Computed values

Within r²SCAN, intermetallic Nb2W3Mo2 (C2/m, No. 12) is found to have a formation energy per atom of -0.08 eV atom⁻¹.